Computed values

Crystal & Space group & System & Theory & Remark & Result \\
\hline
GaY$_{3}$S$_{6}$(110) surface & Cmc2$_{1}$ & terminated by S over Y, S and S, from the bulk band edges & HSE06 & - & conduction band minimum below the vacuum level 3.4 eV \\
zincblende gallium(III) arsenide & - & nearest-neighbor Ga$_\text{As}$–O$_\text{As}$ pair & r2SCAN & at or just beyond a band edge in HSE06 & transition level ε(+1/+2) measured from the VBM -0.23 eV \\